Simulation summary

r²SCAN predicts that Ba2CuAu3As4 (P-4m2) has a unscreened plasma energy of free electrons of 3.89 eV, a least unscreened plasma energy over polarisations of 2.14 eV, a lowest plasmon of 12.08 eV, a sunlight absorbed by an opaque piece of 51 %, a daylight through a 10 nm film of 36 % and a width of hyperbolic range of 0.00 eV.

r²SCAN predicts that Pd₂PtB (Imm2) has a unscreened plasma energy of free electrons of 5.60 eV, a least unscreened plasma energy over polarisations of 5.02 eV, a lowest plasmon of 20.36 eV, a plasmonic quality −ε1/ε2 at 633 nm of 0.43, a sunlight absorbed by an opaque piece of 36 % and a daylight through a 10 nm film of 27 %.